r²SCAN gives ZrTiAsP (P63mc) a ΔHf of -1.36 eV atom⁻¹.

r²SCAN gives zinc oxide (Pm-3n, no. 223) a ΔHf of -1.53 eV atom⁻¹. In experiments on ZnO (zincite, P63mc), the formation enthalpy is -348.28 kJ/mol, or -1.8048 eV/atom (298 K).

r²SCAN predicts that AgAl3 (P2/c) has a ΔHf of 0.03 eV atom⁻¹.

r²SCAN predicts that Cu3As (Pm-3m) has a ΔHf of 0.04 eV atom⁻¹. In the lab, Cu3As (phase not stated) shows a formation enthalpy of -11.7 kJ/mol (298 K).

r²SCAN gives CaMg6ZnO8 (P4/mmm, no. 123) a ΔHf of -2.75 eV atom⁻¹.

r²SCAN+U gives CaCuF4 (I41/a, no. 88) a ΔHf of -3.02 eV atom⁻¹.

r²SCAN gives LaAmO4 (R-3m) a ΔHf of -3.14 eV atom⁻¹.

r²SCAN gives TiMnAu4 (P4/mmm) a ΔHf of -0.38 eV atom⁻¹.

r²SCAN+rVV10 gives Cs8I4Cl3F (R-3m, no. 166) a ΔHf of -2.07 eV atom⁻¹.

r²SCAN gives Mg5Rh4Bi (P4/mmm) a ΔHf of -0.39 eV atom⁻¹.

r²SCAN+U gives PbVF6 (P-1, no. 2) a ΔHf of -2.86 eV atom⁻¹.

r²SCAN+rVV10 gives chromium hexafluoride (R-3, no. 148) a ΔHf of -2.17 eV atom⁻¹.

r²SCAN predicts that KRaEuWO6 (F-43m) has a ΔHf of -2.76 eV atom⁻¹.

r²SCAN gives Sr3Ga4Sn4 (Immm) a ΔHf of -0.46 eV atom⁻¹.

r²SCAN predicts that Pd3Au7 (C2/m, no. 12) has a ΔHf of -0.10 eV atom⁻¹.

r²SCAN+rVV10 predicts that CmAt3 (R-3, no. 148) has a ΔHf of -1.25 eV atom⁻¹.

r²SCAN gives LiSnSbS4 (Imma, no. 74) a ΔHf of -0.62 eV atom⁻¹.

r²SCAN gives La3In4Si (I4/mcm, no. 140) a ΔHf of -0.67 eV atom⁻¹.

r²SCAN predicts that BaAu4Sn6 (P-6m2, no. 187) has a ΔHf of -0.23 eV atom⁻¹.

r²SCAN gives Mg8PtIn5 (I-4m2, no. 119) a ΔHf of -0.21 eV atom⁻¹.

r²SCAN gives La3Pt8Ge3 (C2/m, no. 12) a ΔHf of -1.00 eV atom⁻¹.

r²SCAN predicts that MgHfRhIn (P4mm, no. 99) has a ΔHf of -0.53 eV atom⁻¹.

r²SCAN predicts that Sc2ZrSnN (P4/mmm, no. 123) has a ΔHf of -1.16 eV atom⁻¹.

r²SCAN predicts that Zr2CuAl5 (Pbam, no. 55) has a ΔHf of -0.53 eV atom⁻¹.

r²SCAN predicts that Hf2ZrRh4Si4 (Immm) has a ΔHf of -1.08 eV atom⁻¹.

r²SCAN+rVV10 gives K(O2)4 (P1, no. 1) a ΔHf of -0.36 eV atom⁻¹.

r²SCAN gives Zr2Mn3Ru (Cmcm, no. 63) a ΔHf of -0.28 eV atom⁻¹.

r²SCAN predicts that FePd5 (R32, no. 155) has a ΔHf of -0.10 eV atom⁻¹.

r²SCAN predicts that Fe3Ni12Ru (P4/mmm, no. 123) has a ΔHf of -0.07 eV atom⁻¹.

r²SCAN gives Mg3RhCu (Cmcm) a ΔHf of -0.26 eV atom⁻¹.

r²SCAN+U predicts that Tl3CdFe2F9 (C2) has a ΔHf of -2.30 eV atom⁻¹.

r²SCAN predicts that La3Ni2Al3 (Cmcm) has a ΔHf of -0.44 eV atom⁻¹.